Simulation summary

Q: What does HSE06 hybrid DFT give for oxygen vacancy with 2 incorporated hydrogen atoms near the interface of monoclinic HfO2(001) on amorphous SiO2 (within monoclinic HfO2, 0.5 Å away from interface no. 2) (remark: one site in one model; a metastable level; the passivant doesn't stay bonded at the defect; a nearby site is lower; a lower state of another sort isn't counted; includes a wider rearrangement of the stack; this method missed its lab check)?
A: The E(+4/+3) − E_v, m-HfO2 is 2.81 eV and the E(+3/+2) − E_v, m-HfO2 is 1.54 eV.